DFT results

| formula | space group | theory | largest principal refractive index at 1550 nm |
|---|---|---|---|
| BeCd₄Te₅ | I4̄ | r2SCAN with the gap of HSE06, with independent particles | 2.73 |
| ZnSe (zinc monoselenide) | - | r2SCAN with the gap of HSE06, with independent particles | 2.48 |
| kesterite Ag₂GeS₄Zn | - | r2SCAN with the gap of HSE06, with independent particles | 2.51 |
| Cd₂Se₃TeZn₂ | C2 | r2SCAN with the gap of HSE06, with independent particles | 2.59 |
| chalcopyrite zinc silicon diarsenide | - | r2SCAN with the gap of HSE06, with independent particles | 3.29 |
| CdHgSTe | I2₁2₁2₁ | r2SCAN+rVV10 with the gap of HSE06, with independent particles | 3.12 |
| Mg2HgTe3 | Cmc21 | r2SCAN with the gap of HSE06, with independent particles | 2.60 |
| monoclinic aluminum orthoniobate | C2/m | r2SCAN with the gap of HSE06, with independent particles | 2.02 |